We ran HSE06 on BN (P-6m2) (+3% uniaxial strain along [1-100]) (remark: doubtful) and found that its m_h* (harmonic average over directions) is 1.208 m_0.
When TaSbO5 (Pmc21, No. 26) is calculated with r2SCAN, the m_h* (harmonic average over directions) is 2.140 m_0.
We ran BEEF-vdW on GaAlSe3 (Cmc21, No. 36) (+1% [001] uniaxial strain) (remark: doubtful: it relaxed to a cell whose proportions differ from the given one's by over 8%) and found that its m_h* (harmonic average over directions) is 0.740 m_0, its E(ε) − E(0) is -0.075 meV/atom and its uniaxial stress (tension positive) is 0.703 GPa.
When CSe2 (P42/mnm, No. 136) is calculated with HSE06+D3 (remark: doubtful), the m_h* (harmonic average over directions) is 0.933 m_0.
We ran TASK on K2NiF4-type Ca2GeO4 (I4/mmm) (-1.5% biaxial strain in the (001) plane) and found that its m_h* (harmonic average over directions) is 1.358 m_0.
When KInAs (C2/m, No. 12) is calculated with PBEsol, the m_h* (harmonic average over directions) is 0.717 m_0, the isotropic shear modulus μ (Hill approximation) is 10.85 GPa, the VRH Young's modulus is 28.63 GPa, the VRH Poisson's ratio is 0.319 and the longitudinal sound velocity v_l (polycrystalline) is 3.136 km s⁻¹.
We ran LDA on Mg8SeTe7 (Pmm2) (+4.5% uniaxial strain along [010]) and found that its m_h* (harmonic average over directions) is 0.373 m_0.
When TiSSe4O12 (P-1, No. 2) is calculated with r2SCAN, the m_h* (harmonic average over directions) is 1.254 m_0.